Simulation summary

Sm2CrFe3 (space group P63/mmc)
functional: DFT (PBE)
cell parameter a: 5.332 angstrom
lattice constant c: 8.201 angstrom